Computed values

* sodium hexafluoroscandate in P2_1/c: PBE density 2.75 g/cm³, energy above competing phases -43 meV/atom, cohesive energy 4.69 eV/atom [experiment: density 2.87 g/cm³ (β, X-ray density, X-ray diffraction)]
* monoclinic digallium trisulfide: r2SCAN density 3.56 g/cm³, energy above competing phases -32 meV/atom, cohesive energy 3.72 eV/atom [experiment: density 3.65 g/cm³ (298 K), cohesive energy 3.92 eV per atom (heats of formation)]
* SmLuO3 (samarium lutetium oxide) in Cm: PBE density 8.69 g/cm³, energy above competing phases 42 meV/atom
* CaNiBi intermetallic in Pnma: r2SCAN density 7.73 g/cm³, energy above competing phases 122 meV/atom, cohesive energy 3.51 eV/atom, states at Fermi level 0.57 per eV per atom